First-principles data

polar orthorhombic HfO2 (Pca21), V_Hf defect, total spin moment of 0 μB in the -2 charge state and 1 μB in the -3 charge state, with a metastable structure in the -2 charge state | DD-r2SCAN (remark: one charge is never the lowest (negative U)) | mass-weighted displacement ΔQ between charge states -2 and -3 7.52 amu^½ Å | maximum displacement of any atom between the q = -2 and q = -3 geometries 0.81 Å
β-Si3N4(0001) with 6.0 OH and 6.0 NH per nm², reaction O-H* + MoO2(acac)2 → O-MoO2(acac)* + Hacac (MoO2(acac)2 = bis(acetylacetonato)dioxomolybdenum), 1.50 nm² cell | rev-vdW-DF2//r2SCAN+rVV10 (remark: r2SCAN+rVV10 missed its lab check on barriers; the slab has a lower form) | activation barrier from the adsorbed state 0.72 eV | E_TS relative to the separated reactants -0.49 eV
reaction [TiO(OH)4]²⁻ + C6H8O7 ⇌ [Ti(C6H5O7)(OH)3]²⁻ + 2 H2O in aqueous solution, ligand, in any protonation state: citrate | ωB97M-V/C-PCM//B3LYP-D4 with no outer waters (remark: not checked against measurements, and ωB97M-V/SMD's mean absolute error on binding constants is 8.1 log units) | log10(K_eq) at T = 25 °C 35.3
breaking of the Y-O bond in a cluster model of Y2O3, YCl2(H2O)-OY(OH)2(H2O), on reaction with F⁻ in the aqueous phase, 3 additional explicit waters, etchant concentration 1 mol/L, via initial coordination of the entering group to the metal | PBE0-D3(BJ)/SMD//B3LYP-D4 (remark: this method missed its lab check; the metal has fewer neighbors than in many solids, so may react far more easily than its film; the metal may hold too few waters; ωB97M-V's barriers on metals are below measured ones; forms with a further bridge, which can be much lower, were left out) | largest free energy barrier at 25 °C measured from the reactants or any preceding minimum 42.0 kJ mol⁻¹ | log₁₀(k_TST/s⁻¹) per bond (25 °C, [etchant] = 1 M) 5.4
an adlayer of atomic B on Ir(211), 1.09 nm² cell | rev-vdW-DF2 (remark: at best metastable in rev-vdW-DF2; lies above a mixture of thinner and denser layers in rev-vdW-DF2) | adlayer formation energy per adsorbate at 7.3/nm², with gaseous BH3 and H2 as reference states -1.60 eV
Ni-Al compound NiAl (Pm-3m), (110) cleavage, both surfaces Ni–Al terminated, initial interplanar distance 2.02 Å at the cleavage plane | r²SCAN | decohesion energy without relaxation at a separation of 1.05 Å beyond the equilibrium interplanar spacing 2.336 J m⁻² | decohesion energy without relaxation at a separation of 1.4 Å beyond the equilibrium interplanar spacing 2.925 J m⁻² | decohesion energy without relaxation at a separation of 1.9 Å beyond the equilibrium interplanar spacing 3.372 J m⁻² | decohesion energy without relaxation at a separation of 2.6 Å beyond the equilibrium interplanar spacing 3.603 J m⁻² | decohesion energy without relaxation at a separation of 3.6 Å beyond the equilibrium interplanar spacing 3.710 J m⁻² | decohesion energy for complete rigid separation 3.740 J m⁻²
gas-phase reaction SiCl3(CH2CH2CH3) + Si(OCH3)(OSiH3)3 → Si(OSiH3)3(OSiCl2(CH2CH2CH3)) + CH3Cl, second reactant: a molecular model of a methoxy group; surface modeled: silica | PW6B95-D3(BJ)//ωB97X-D3(BJ) (remark: not checked against measurements) | activation enthalpy ΔH‡ at 298 K for the singlet pathway from isolated reactants 209.3 kJ mol⁻¹
amorphous multicomponent oxide with In, Ga and Zn cations in a mole ratio of 5:1:3, H atom (neighbours Zn at 1.68 Å (which has 4 O), In at 1.74 Å (4 O); nearest O at 2.44 and 2.45 Å) at interstitial H (charge -1; as H on metal; nearest metals Zn at 1.7 Å, In at 1.7 Å, Zn at 2.5 Å, In at 3.1 Å and In at 3.3 Å) | LAK on r2SCAN geometries (remark: such values missed their lab check, which had only other elements; a learned potential made the glass; usually not the lowest form at this charge) | NQCC C_Q for ²H 0.098 MHz | quadrupolar asymmetry 0.05
gaseous Os(OH)3⁺, triplet, cation of: trihydroxoosmium | B2GP-PLYP-D3(BJ)//ωB97X-D3(BJ) (remark: the singlet is spin-contaminated, so the true gap is probably about twice this) | E_el(S = 0) − E_el(S = 1) 0.39 eV
N2H4(ads) → NH2NH(ads) + H(ads) on Mo(110) at a Br precoverage of 3.6 nm⁻², 1.12 nm² of surface per periodic cell | RPBE//rev-vdW-DF2 (remark: not checked against measurements) | surface reaction energy ΔE, each adsorbate in its own cell -0.89 eV
gaseous SbO2Cl⁻, doublet, anion of: chlorodioxoantimony | ωB97X-D3(BJ) | E_ZPE 0.146 eV
CH2NH2(ads) → CHNH2(ads) + H(ads) on the W(110) surface | RPBE//rev-vdW-DF2 | activation energy (E_a) relative to the adsorbed reactant state 0.56 eV